DFT results

an O vacancy near the interface of SiO2 on Si0.75Ge0.25(001) strained to Si, 0.9 Å into the Si0.75Ge0.25 from interface 1, total charge 0, reaction: among the atoms of Si-Si + NH3, a step that breaks N-H and forms Si-H by HSE06 + transition-state theory with a kT/h prefactor (remark: one path at one site in one model; a more direct path may be much lower; not checked against measurements) -> log10(k_f/s⁻¹) with zero-point energy correction at 125 °C 9.2, log10(k_f/s⁻¹) with zero-point energy correction at 400 °C 10.9, log10 k_−1 (k_−1 in s⁻¹, reverse step, ZPE-corrected) at 125 °C 3.2, log10 k_−1 (k_−1 in s⁻¹, reverse step, ZPE-corrected) at 400 °C 7.4
addition reaction W((CH3)3CN)2(N(CH3)2)2 + NH3 → W((CH3)3CNH)((CH3)3CN)(N(CH3)2)2(NH2) in the gas phase by PBE0-D3(BJ)//ωB97X-D3(BJ) (remark: not checked against measurements) -> enthalpy of the singlet transition state relative to the separated reactants at 298 K 77.4 kJ mol⁻¹
amorphous In-Ga oxide (In:Ga = 2:1), O atom (bonded to 3 In; 3.01 Å from the defect) at an O vacancy with one H 2.6 Å away (charge -1; as H on metal; the missing O was bonded to 3 In and 1 Ga; the metals nearest to the vacant site are In at 1.7 Å, Ga at 2.2 Å, In at 2.2 Å, Ga at 2.5 Å and Ga at 3.5 Å) by DFT (r2SCAN) (remark: not checked against measurements; a learned potential made the glass; metals trap two of the electrons, and in HSE06 such forms are almost never as stable as charge +1; without the cell's charged background, about 0.2 eV higher per unit of positive charge; with the core hole its sign may differ) -> O 1s binding energy shift in the initial-state approximation, relative to the O mean in the pristine film -0.49 eV, initial-state chemical shift of the O 1s XPS binding energy from the same atom's defect-free value 0.11 eV
adsorbed Hf(HCl)(NH)Cl3 on Hf/N-terminated HfN(100) by optB88-vdW//rev-vdW-DF2 (remark: the same calculation in rev-vdW-DF2 missed its lab check; some starts fell apart, so it may be short-lived) -> formation energy relative to Hf(s), HCl(g), NH3(g) and H2(g) -10.00 eV
amorphous ternary oxide containing indium and gallium in a mole ratio of 3 to 1, O atom (bonded to 2 In and 1 Ga; 2.54 Å from the defect) at interstitial H (charge +1; as a hydroxyl; nearest metals In at 2.6 Å, Ga at 2.6 Å, Ga at 2.7 Å, In at 2.9 Å and In at 2.9 Å) by HSE06 on r2SCAN geometries (remark: such values missed their lab check; a learned potential made the glass) -> nuclear quadrupole coupling constant C_Q of ¹⁷O 3.84 MHz
2H-WS2 (P63/mmc) with Sb on 2.08% of the S sites (7.7×10²⁰ cm⁻³), bulk layered crystal, periodic array of neutral dopants, at the undoped r2SCAN+rVV10 lattice by r2SCAN on r2SCAN+rVV10 geometries (remark: the same calculation in HSE06 missed its lab check) -> effect of spin-orbit interaction on the optical effective mass m*_opt (pure host, rigid bands, equal hole count) 0.0 %
hexagonal SiC (4H, P6₃mc) with 1.3×10²¹ O atoms/cm³ occupying 2.78% of the C positions, ordered neutral k-site dopants, 4 Si neighbors, undoped-host lattice (r2SCAN), site sym. m, w/o SOC by HSE06 on r2SCAN geometries (remark: not checked against measurements; another form is close in energy, and other methods may prefer it; one dopant per cell can't show mixed charge states) -> number of free charge carriers in the host bands per impurity atom 0.00
the reaction Co(Me-amd)* → Co* + Me-amd* on Co/Si-terminated CoSi2(110), Me-amd: N,N'-dimethylacetamidinate by harmonic transition-state theory on r2SCAN+rVV10//rev-vdW-DF2 (remark: the same calculation in rev-vdW-DF2 missed its lab check on barriers) -> log10(k_1/s⁻¹), forward step, T = 200 °C 7.8, log10(k_1/s⁻¹), forward step, T = 300 °C 8.6, log10(k_1/s⁻¹), forward step, T = 400 °C 9.2, log10 of the backward rate constant in site⁻¹ s⁻¹ at 300 °C and unit coverages 4.5
a regular Hf-O bond near the interface of amorphous HfO2 on amorphous SiO2 (model 2), 0.9 Å into the amorphous HfO2 from interface 1, total charge 0, reaction: among the atoms of Hf-O + H2, a step that breaks Hf-O and H-H and forms Hf-O, Hf-H, Hf-O and O-H by hybrid DFT (HSE06) (remark: one path at one site in one model; may include a change elsewhere in the stack; the end differs between HSE06 and r2SCAN; not checked against measurements) -> ΔE_rxn 0.04 eV
amorphous ternary oxide containing indium and zinc in a mole ratio of 2 to 1, Zn atom (bonded to 4 O; to 5 O without the defect; 3.89 Å from the defect) at interstitial H (charge +1; as a hydroxyl; nearest metals In at 2.6 Å, In at 2.7 Å, In at 2.8 Å, In at 2.9 Å and In at 3.0 Å) by DFT (r2SCAN) (remark: such values missed their lab check; a learned potential made the glass) -> ⁶⁷Zn quadrupole coupling constant (C_Q) -20.2 MHz, EFG tensor asymmetry 0.12
Zr/Ta(110), single adatom at a close-packed step by transition-state theory on PBEsol (remark: the same calculation in r2SCAN+rVV10 missed its lab check on barriers) -> hop-over (roll-over) step-descent rate per path at 25 °C 3.3e-15 s⁻¹, hop-over (roll-over) step-descent rate per path at 100 °C 8.2e-10 s⁻¹, hop-over (roll-over) step-descent rate per path at 250 °C 0.0011 s⁻¹, hop-over (roll-over) step-descent rate per path at 400 °C 2.9 s⁻¹
monoclinic hafnium oxide (P2_1/c), oxygen vacancy neighboring a tungsten-for-hafnium substitution (VO–WHf), at the O site with 4 Hf neighbors (average distance 2.20 Å), spin moment 1 μB in the +1 charge state and 2 μB in the 0 charge state by DFT (r2SCAN) (remark: the host also self-traps holes; such values missed their lab check) -> emission linewidth at 0 K for hole capture by the 0 charge state 0.47 eV